Calculated properties

Q: What does binary-encounter-Bethe (BEB) theory on G0W0 levels//ωB97X-D3(BJ) give for gaseous AuCl(NH3) (name: amminechlorogold) (remark: not checked against measurements)?
A: The maximum total electron ionization cross section σ_max is 14.4 Å² and the incident electron energy at maximum ionization cross section is 72 eV.

Q: What does binary-encounter-Bethe (BEB) theory on G0W0 levels//ωB97X-D3(BJ) give for gaseous AlH(NH3) (name: amminehydridoaluminium) (remark: this method missed its lab check)?
A: The maximum total electron ionization cross section σ_max is 8.52 Å².

Q: What does binary-encounter-Bethe (BEB) theory on Hartree-Fock orbitals with an ωB97M-V threshold give for gaseous NOI (name: iodooxonitrogen) (remark: this method missed its lab check)?
A: The maximum total electron ionization cross section σ_max is 8.02 Å².

Q: What does binary-encounter-Bethe (BEB) theory on G0W0 levels//ωB97X-D3(BJ) give for gaseous SrF2 (name: strontium difluoride) (remark: this method missed its lab check)?
A: The maximum total electron ionization cross section σ_max is 6.07 Å².

Q: What does binary-encounter-Bethe (BEB) theory on Hartree-Fock orbitals with an ωB97M-V threshold give for gaseous SiMe(OEt)2 (name: diethoxo(methyl)silicon) (remark: this method missed its lab check)?
A: The maximum total electron ionization cross section σ_max is 19.1 Å².

Task: estimate the binary-encounter-Bethe (BEB) theory on G0W0 levels//ωB97X-D3(BJ) result for gaseous CF3CH2 (name: 2,2,2-trifluoroethyl radical) (remark: this method missed its lab check).
Answer: maximum total electron ionization cross section σ_max 7.45 Å²

Task: estimate the binary-encounter-Bethe (BEB) theory on G0W0 levels//ωB97X-D3(BJ) result for gaseous Fe(C4H6)(CO)3 (name: (butadiene)tricarbonyliron) (remark: not checked against measurements).
Answer: maximum total electron ionization cross section σ_max 23.1 Å² and incident electron energy at maximum ionization cross section 88 eV

Task: estimate the binary-encounter-Bethe (BEB) theory on G0W0 levels//ωB97X-D3(BJ) result for gaseous MoCp(allyl) (name: (allyl)(cyclopentadienyl)molybdenum) (remark: not checked against measurements; a ground state's spin is unsure).
Answer: maximum total electron ionization cross section σ_max 28.3 Å² and incident electron energy at maximum ionization cross section 68 eV

Task: estimate the binary-encounter-Bethe (BEB) theory on Hartree-Fock orbitals with an ωB97M-V threshold result for gaseous AlFCl2 (name: dichlorofluoroaluminium) (remark: this method missed its lab check).
Answer: maximum total electron ionization cross section σ_max 8.95 Å²

Task: estimate the binary-encounter-Bethe (BEB) theory on G0W0 levels//ωB97X-D3(BJ) result for gaseous CFClI2 (name: chlorofluorodiiodomethane) (remark: this method missed its lab check).
Answer: maximum total electron ionization cross section σ_max 16.4 Å²

Q: What does binary-encounter-Bethe (BEB) theory on Hartree-Fock orbitals with an ωB97M-V threshold give for gaseous In(OMe) (name: methoxoindium) (remark: this method missed its lab check)?
A: The maximum total electron ionization cross section σ_max is 8.80 Å².

Task: estimate the binary-encounter-Bethe (BEB) theory on G0W0 levels//ωB97X-D3(BJ) result for gaseous ZrCl4(NMe3) (name: tetrachloro(trimethylamine)zirconium) (remark: not checked against measurements).
Answer: maximum total electron ionization cross section σ_max 29.1 Å² and incident electron energy at maximum ionization cross section 71 eV

Q: What does binary-encounter-Bethe (BEB) theory on G0W0 levels//ωB97X-D3(BJ) give for gaseous Sb(CF3)2 (name: bis(trifluoromethyl)antimony) (remark: this method missed its lab check)?
A: The maximum total electron ionization cross section σ_max is 13.8 Å².

Task: estimate the binary-encounter-Bethe (BEB) theory on G0W0 levels//ωB97X-D3(BJ) result for gaseous Ge(NH2)3 (name: triamidogermanium) (remark: this method missed its lab check).
Answer: maximum total electron ionization cross section σ_max 12.4 Å²

Q: What does binary-encounter-Bethe (BEB) theory on Hartree-Fock orbitals with an ωB97M-V threshold give for gaseous SiEt2Cl2 (name: dichlorodiethylsilane) (remark: this method missed its lab check)?
A: The maximum total electron ionization cross section σ_max is 19.6 Å².

Q: What does binary-encounter-Bethe (BEB) theory on Hartree-Fock orbitals with an ωB97M-V threshold give for gaseous CoCp(CO)(thf) (name: carbonyl(cyclopentadienyl)(tetrahydrofuran)cobalt) (remark: not checked against measurements; its ionization threshold is unsure; a ground state's spin is unsure)?
A: The maximum total electron ionization cross section σ_max is 26.8 Å² and the incident electron energy at maximum ionization cross section is 85 eV.

Q: What does binary-encounter-Bethe (BEB) theory on G0W0 levels//ωB97X-D3(BJ) give for gaseous WF3(NH2) (name: amidotrifluorotungsten) (remark: not checked against measurements)?
A: The maximum total electron ionization cross section σ_max is 10.9 Å² and the incident electron energy at maximum ionization cross section is 95 eV.

Task: estimate the binary-encounter-Bethe (BEB) theory on G0W0 levels//ωB97X-D3(BJ) result for gaseous SiH2I2 (name: diiodosilane) (remark: this method missed its lab check).
Answer: maximum total electron ionization cross section σ_max 15.1 Å²

Task: estimate the binary-encounter-Bethe (BEB) theory on Hartree-Fock orbitals with an ωB97M-V threshold result for gaseous TeBr (name: tellurium monobromide) (remark: this method missed its lab check).
Answer: maximum total electron ionization cross section σ_max 9.27 Å²

Q: What does binary-encounter-Bethe (BEB) theory on G0W0 levels//ωB97X-D3(BJ) give for gaseous GaH2(NHtBu) (name: (tert-butylamido)dihydridogallium) (remark: this method missed its lab check)?
A: The maximum total electron ionization cross section σ_max is 18.1 Å².

Task: estimate the binary-encounter-Bethe (BEB) theory on G0W0 levels//ωB97X-D3(BJ) result for gaseous NbFCl2 (name: dichlorofluoroniobium) (remark: not checked against measurements).
Answer: maximum total electron ionization cross section σ_max 12.8 Å² and incident electron energy at maximum ionization cross section 74 eV

Task: estimate the binary-encounter-Bethe (BEB) theory on G0W0 levels//ωB97X-D3(BJ) result for gaseous P(vinyl)2 (name: divinylphosphorus) (remark: this method missed its lab check).
Answer: maximum total electron ionization cross section σ_max 14.5 Å²

Q: What does binary-encounter-Bethe (BEB) theory on G0W0 levels//ωB97X-D3(BJ) give for gaseous SiEt3Cl (name: chlorotriethylsilane) (remark: this method missed its lab check)?
A: The maximum total electron ionization cross section σ_max is 25.0 Å².

Task: estimate the binary-encounter-Bethe (BEB) theory on G0W0 levels//ωB97X-D3(BJ) result for gaseous HfF(NMe2)3 (name: tris(dimethylamido)fluorohafnium) (remark: not checked against measurements).
Answer: maximum total electron ionization cross section σ_max 31.6 Å² and incident electron energy at maximum ionization cross section 76 eV

Q: What does binary-encounter-Bethe (BEB) theory on Hartree-Fock orbitals with an ωB97M-V threshold give for gaseous Ga(CH2SiMe3)Cl2 (name: dichloro(trimethylsilylmethyl)gallium) (remark: this method missed its lab check)?
A: The maximum total electron ionization cross section σ_max is 22.6 Å².

Task: estimate the binary-encounter-Bethe (BEB) theory on G0W0 levels//ωB97X-D3(BJ) result for gaseous MgCpPh (name: (cyclopentadienyl)(phenyl)magnesium) (remark: this method missed its lab check).
Answer: maximum total electron ionization cross section σ_max 29.5 Å²

Q: What does binary-encounter-Bethe (BEB) theory on G0W0 levels//ωB97X-D3(BJ) give for gaseous SiMe3(hfac) (name: (hexafluoroacetylacetonato)trimethylsilane) (remark: this method missed its lab check)?
A: The maximum total electron ionization cross section σ_max is 29.8 Å².

Task: estimate the binary-encounter-Bethe (BEB) theory on G0W0 levels//ωB97X-D3(BJ) result for gaseous WCl3 (name: tungsten trichloride) (remark: not checked against measurements).
Answer: maximum total electron ionization cross section σ_max 15.6 Å² and incident electron energy at maximum ionization cross section 68 eV

Task: estimate the binary-encounter-Bethe (BEB) theory on G0W0 levels//ωB97X-D3(BJ) result for gaseous GeOCl2 (name: dichlorooxogermanium) (remark: this method missed its lab check).
Answer: maximum total electron ionization cross section σ_max 10.9 Å²

Q: What does binary-encounter-Bethe (BEB) theory on G0W0 levels//ωB97X-D3(BJ) give for gaseous Rh(NH2)3 (name: triamidorhodium) (remark: not checked against measurements)?
A: The maximum total electron ionization cross section σ_max is 16.4 Å² and the incident electron energy at maximum ionization cross section is 74 eV.

Task: estimate the binary-encounter-Bethe (BEB) theory on G0W0 levels//ωB97X-D3(BJ) result for gaseous PdCl2(PMe3) (name: dichloro(trimethylphosphine)palladium) (remark: not checked against measurements).
Answer: maximum total electron ionization cross section σ_max 26.6 Å² and incident electron energy at maximum ionization cross section 71 eV

Q: What does binary-encounter-Bethe (BEB) theory on G0W0 levels//ωB97X-D3(BJ) give for gaseous HfCl3(NEtMe) (name: trichloro(ethylmethylamido)hafnium) (remark: not checked against measurements)?
A: The maximum total electron ionization cross section σ_max is 25.2 Å² and the incident electron energy at maximum ionization cross section is 71 eV.